DFT results

Cu2HgSnS2Se2 (No. 5), Cl dopant on a S site, substitution level 1/8; DFT-r2SCAN; energy of substitution: 0.2 eV
MgNi2Cu3 (No. 12), Co dopant on a Cu site, substitution level 1/18; SevenNet-l3i5 (machine-learned potential); energy of substitution: 0.4 eV
SnHg3Se4 (No. 121), In dopant on a Hg site (site 2 of 2), substitution level 1/12; DFT-r2SCAN; energy of substitution: -0.5 eV
Sr2Au4ZnAl3 (C222), Ag substituting for Au (site 1 of 3), 1 in 12; SevenNet-l3i5 (machine-learned potential); energy of substitution: 0.8 eV
FeCo3Ni8 (No. 162), Au dopant on a Ni site (next to 3 Fe and 9 Ni), substitution level 1/24; r2SCAN+rVV10; energy of substitution: 0.8 eV
CaIrO3-type magnesium metasilicate, B dopant on a Si site, substitution level 1/12; DFT-HSE06 (remark: doubtful: it includes the strain energy of another functional's geometry); energy of substitution: 5.4 eV
Nb3Ni (No. 223), Fe dopant on a Ni site, substitution level 1/8; DFT-PBEsol; energy of substitution: 0.1 eV
Ca2SnO4 (calcium orthostannate) (No. 55), vanadium dopant on a Ca site, substitution level 1/8; optB86b-vdW (remark: doubtful: it includes the strain energy of another functional's geometry); energy of substitution: 3.8 eV
VTaCSi (No. 164), B dopant on a C site (next to 6 V), substitution level 1/8; DFT-PBEsol; energy of substitution: 0.3 eV
InGaSe2 (P-6m2), Pb substituting for Ga (next to 1 In and 3 Se), 1 in 12; SevenNet-l3i5+D3(BJ) (machine-learned potential); energy of substitution: 0.6 eV
ZnPbTi4N2 (No. 187), Co dopant on a Ti site (site 2 of 2), substitution level 1/16; rVV10; energy of substitution: 2.2 eV
2H-ScCuO2 (No. 194), W dopant on a Sc site, substitution level 1/8; DFT-HSE06 (remark: doubtful: it includes the strain energy of another functional's geometry); energy of substitution: 6.7 eV
HfZr5TiN7 (No. 8), C dopant on a N site (site 6 of 7), substitution level 1/21; DFT-r2SCAN; energy of substitution: 1.4 eV
WMo3SSe7 (Pm), Sb substituting for Mo (site 1 of 3), 1 in 12; SevenNet-0 (machine-learned potential) (remark: doubtful: it includes the strain energy of another functional's geometry); energy of substitution: 2.8 eV
Hg7STe6 (No. 119), Cu dopant on a Hg site (site 4 of 4), substitution level 1/14; SCAN+rVV10 (remark: doubtful: it includes the strain energy of another functional's geometry); energy of substitution: 0.3 eV
CsSrF3 (cesium strontium fluoride) (No. 221), K dopant on a Sr site, substitution level 1/8; DFT-r2SCAN; energy of substitution: 7.4 eV